First-principles data

CaF2 (space group Fm-3m, #225), S-on-F substitution, 1 in 32; r²SCAN; substitution energy 7.62 eV
Sn3Ge2Si (space group P3m1, #156), Sb-on-Si substitution, 1 in 4; PET-OMat-S (machine-learned potential); substitution energy 0.02 eV
WMoTe4 (space group P-6m2, #187), In-on-Mo substitution, 1 in 4; PET-OMat-S (machine-learned potential) (remark: doubtful: it includes the strain energy of another functional's geometry); substitution energy 2.53 eV
CdI2-type HfS2, Ti-on-Hf substitution, 1 in 9; PET-MAD-S 1.6+D3(BJ) (machine-learned potential); substitution energy 1.01 eV
ScInAl2N4 (space group Pm), C substituting for N (next to 3 Al and 1 In), 1 in 16; MACE-MPA-0 (machine-learned potential); substitution energy 2.87 eV
B2AsSb (space group R3m, #160), Sn-on-Sb substitution, 1 in 7; PBEsol (remark: doubtful: it includes the strain energy of another functional's geometry); substitution energy 0.68 eV
ZrTiSi2 (space group Pmn21, #31), Ga-on-Si substitution (next to 2 Si, 3 Ti and 4 Zr), 1 in 16; PET-MAD-S 1.6 (machine-learned potential); substitution energy 0.47 eV
Sn2SeO3 (space group R-3m, #166), As-on-Se substitution, 1 in 4; PBEsol; substitution energy 2.16 eV
W2C (space group P-31m), S substituting for C (site 1 of 2), 1 in 9; PET-MAD-S 1.6 (machine-learned potential); substitution energy 2.55 eV
1T-SnSe2 (space group P-3m1), I substituting for Se, 1 in 18; MACE-MPA-0+D3(BJ) (machine-learned potential); substitution energy -0.34 eV
sinoite (Si2N2O), Al-on-Si substitution, 1 in 12; MACE-MPA-0 (machine-learned potential); substitution energy 0.17 eV
SnSb2Te4, In-on-Sn substitution in a sheet, 1 in 4; r²SCAN (remark: doubtful: it includes the strain energy of another functional's geometry); substitution energy 0.05 eV
Mo2SSe3 (space group P3m1, #156), Sb-on-Se substitution (site 3 of 3), 1 in 12; PET-OMat-S+D3(BJ) (machine-learned potential); substitution energy 1.54 eV
LaRuSi (space group P4/nmm, #129), Ni-on-Ru substitution, 1 in 8; PBEsol; substitution energy 0.16 eV
GeSiC2 (space group P-4m2, #115), In-on-Ge substitution, 1 in 8; r²SCAN (remark: doubtful: it includes the strain energy of another functional's geometry); substitution energy 2.71 eV
SnSi3C2Ge2 (space group P3m1), Sb substituting for Sn, 1 in 4; LDA (remark: doubtful: it includes the strain energy of another functional's geometry); substitution energy 1.56 eV